At the DFT-r2SCAN level, ThGeSe (No. 139) (remark: doubtful) shows a density of states within about 0.2 eV of the Fermi energy of 0.145 states/eV per atom.

At the DFT-PBEsol level, TiNi2Sb (No. 194) (on the lattice of HfNi2Sb) shows a density of states within about 0.2 eV of the Fermi energy of 0.837 states/eV per atom.